Calculated properties

OsTeSe (Pmn2_1, orthorhombic) was studied in r²SCAN+rVV10, where its ΔHf equals -0.19 eV/atom. LaMoN3 (R3c, rhombohedral) was studied in HSE06, where its computed electronic band gap equals 1.93 eV. Li2ScNbSn2 (P-3m1, trigonal) was studied in r²SCAN, where its computed electronic band gap equals 0.00 eV. LuCuSi (P63/mmc) was studied in r²SCAN, where its bulk elastic modulus equals 106 GPa. Li3LaSb2 (P-3m1, trigonal) was studied in r²SCAN, where its density ρ equals 4.80 g cm⁻³, its energy above the lowest-energy combination of other phases equals -29 meV per atom and its atomisation energy per atom equals 3.33 eV/atom. Within r²SCAN, MgBe2O3 (Cmc21) is found to have an average volume per atom of 8.2 Å3/atom. Mg2ZnP2 (P-3m1) was studied in HSE06, where its computed direct gap Eg^dir equals 1.99 eV. CaLu2HfO6 (R3, rhombohedral) was studied in HSE06, where its average volume per atom equals 13.5 Å3/atom. Within PBE, AgCl (silver monochloride) (P6_3/mmc, hexagonal) is found to have a magnetization M of 0.00 Bohr magnetons per atom. Within HSE06, Cs3RbSn4 (Cc) is found to have a computed electronic band gap of 1.46 eV. TlRu(SO4)2 (R-3, rhombohedral) was studied in r²SCAN, where its average volume per atom equals 13.9 Å3/atom. Within r²SCAN, Sc2Zr3Ge3B (P6_3/mcm, hexagonal) is found to have an average volume per atom of 18.0 Å3/atom.